Simulation summary

r2SCAN gives a Ga atom (neighbours O at 1.85, 1.87, 1.92 and 1.97 Å; nearest metal Ga at 2.92 Å; 2.21 Å from the defect) at an O vacancy (charge +1; the missing O was bonded to 3 Ga; nearest metals Ga at 1.6 Å, Ga at 1.9 Å, Ga at 2.2 Å, Zn at 3.4 Å and Ga at 3.5 Å) in amorphous Ga-Zn-O with Ga:Zn = 2:1 (remark: not checked against measurements; a learned potential made the glass; this method's Ga and In couplings were 30 to 70% too small in two measured radicals; the isotropic part lacks core polarization; this form is never the stable one in HSE06) a ⁶⁹Ga Fermi-contact hyperfine constant of 20.6 MHz, a smallest-magnitude ⁶⁹Ga A-tensor principal value of 12.6 MHz, a principal value of A(⁶⁹Ga) with the second-largest magnitude of 14.1 MHz and a principal value of A(⁶⁹Ga) with the largest magnitude of 35.0 MHz.
rev-vdW-DF2 predicts that CHNH2 on (010)-oriented ScSi with a mixed Sc/Si terminating layer (crystal axes chosen so that c < a < b) (remark: this method missed its lab check) has a formation energy relative to CH4(g), NH3(g) and H2(g) of 1.40 eV.
PBEsol + transition-state theory with r2SCAN vibrations gives a single Ca adatom on the Si-terminated R-3m CaSi2(0001) surface (ideal cut, lowest-energy termination) (remark: the same calculation in r2SCAN missed its lab check on pure metals' adatoms; this ideal face wouldn't be stable in equilibrium) a lg D_defect (D in cm²/s, 300 °C) of -5.9, a log10(δD_s / cm³ s⁻¹) at 100 °C, stoichiometric crystal of -18.5, a log10(δD_s / cm³ s⁻¹) at 300 °C, stoichiometric crystal of -15.9 and a log10(δD_s / cm³ s⁻¹) at 400 °C, stoichiometric crystal of -15.1.
rev-vdW-DF2//r2SCAN+rVV10 gives the reaction [C4H9S]* + HfCl4 → Cl* + [C4H9S]HfCl3 at a full inhibitor layer of butanethiol (bound by BuSH → C4H9S* + ½ H2; 5.4 per nm²) on bare Pt(111) (1.67 nm² cell) (remark: not checked against measurements; the separated products may be too high) a reaction energy from the separated reactants to the separated products of 1.67 eV.
r2SCAN-D4//ωB97X-D3(BJ) gives the process e⁻ + ScO(OH) → ScO + OH⁻ (dissociative attachment, gas phase) (remark: not checked against measurements) a reaction threshold energy from thermochemistry at 0 K of 3.11 eV.
RPBE gives H migration by the interstitial mechanism in Au (Fm-3m) (path: the lowest for long-range travel) an E_mig of 0.14 eV.
r2SCAN + SOC gives Zr2Al3 (Fdd2) (r2SCAN structure, axes c < a < b) a ρλ along the a axis at constant λ of 22.2 ×10⁻¹⁶ Ω m², a ρ₀λ product along b (constant mean free path approximation) of 28.5 ×10⁻¹⁶ Ω m², a ρ₀λ product along c (constant mean free path approximation) of 14.0 ×10⁻¹⁶ Ω m² and a resistivity-mean free path product ρλ in the constant-λ approximation (from the orientationally averaged conductivity) of 19.8 ×10⁻¹⁶ Ω m².
dielectric-dependent range-separated hybrid r2SCAN predicts that a vacancy of Sn beside a vacancy of S in free-standing monolayer 1T-SnS2 (remark: an unsure charge correction; such values missed their lab check) has an ε(0/2−) − Ev of 2.92 eV, an Ec − ε(0/2−) of 0.66 eV and a vacuum-referenced (0/-2) charge transition level of -5.10 eV.
LAK on r2SCAN geometries gives an In atom (neighbours O at 2.13, 2.15, 2.16, 2.17, 2.18 and 2.42 Å; nearest metal Ga at 2.86 Å; 5.12 Å from the defect) at an O vacancy holding one H (charge 0; as H on metal; the missing O was bonded to 1 Ga and 3 Zn; nearest metals Zn at 1.7 Å, Ga at 1.8 Å, Zn at 2.0 Å, In at 3.2 Å and Ga at 3.5 Å) in amorphous InGaZnO_x (In/Ga/Zn molar ratio 3/2/1) (remark: a learned potential made the glass; this form is never the stable one in HSE06) a s-orbital spin population in the atom's PAW sphere of 0.002 electrons, an on-site p spin magnetisation within the PAW radius of 0.003 electrons and a d-orbital spin population in the atom's PAW sphere of 0.002 electrons.
PBE0-D3(BJ)//ωB97X-D3(BJ) gives the gas-phase dissociative electron attachment e⁻ + Zr(OMe)4(OH2) → Zr(OMe)4⁻ + H2O (remark: not checked against measurements) a reaction threshold energy from thermochemistry at 0 K of 0.84 eV.
transition-state theory on r2SCAN+rVV10 gives one HCl molecule in amorphous Si4O5N2 (at one cell's bottleneck, in a ring of 7 Si, 3 N and 4 O atoms, centred 2.23 Å from the nearest atom of the undisturbed glass, closest contact H to O 1.62 Å) (remark: not checked against measurements; a learned potential made the glass; for the intact gas, which may also react with the glass; the top is approximate, as no saddle converged; uncertain by an order of magnitude or more; a real film may be far more permeable) a log10 P at 25 °C for that cell (dilute-gas permeability P in mol/(m·s·Pa)) of -39.1, a log10 P at 200 °C for that cell (dilute-gas permeability P in mol/(m·s·Pa)) of -30.5, a log10 P at 400 °C for that cell (dilute-gas permeability P in mol/(m·s·Pa)) of -26.1 and a log10 P at 900 °C for that cell (dilute-gas permeability P in mol/(m·s·Pa)) of -21.6.
B2GP-PLYP-D3(BJ)//ωB97X-D3(BJ) gives the gas-phase dissociation GaMe2(SiCl3) → GaMe2 + SiCl3 (remark: not checked against measurements) a 0 K bond dissociation energy of 3.14 eV.
r2SCAN+rVV10//rev-vdW-DF2 gives the reaction Ru(C2H5)Cp(CO)2* → RuCp(CO)2* + C2H5* on Ru(0001) (remark: this method puts whole depositions too far uphill) a ΔE_rxn (species adsorbed separately) of -1.28 eV.
r2SCAN+rVV10 on rescaled rev-vdW-DF2 geometries gives subsurface interstitial F under the Al(111) surface (2.0 F atoms/nm², most stable site up to 2.15 Å deep) (remark: the same calculation in rev-vdW-DF2 missed its lab check on pure metals; reference state: has an imaginary mode, so a lower structure may lie near) an E − E(F on surface) of 1.68 eV.
RPBE-D3//r2SCAN+rVV10 gives octafluorocyclobutane adsorbed on hydroxylated monoclinic ZrO2(-111), with 4.5 bridging OH per nm² (coverage 0.75 per nm², intact) (remark: not checked against measurements) a binding energy to the surface (negative if bound) of -0.28 eV.
r2SCAN-D4/SMD//B3LYP-D4 with no outer waters predicts that the substitution of I⁻ for H2O in [Au(H2O)2]⁺ to form [AuI(H2O)] in aqueous solution (remark: the same calculation in ωB97M-V/SMD missed its lab check; the method's mean absolute error on like measurements is 8.8 log units) has a decadic logarithm of the complexation constant at 25 °C of 20.1.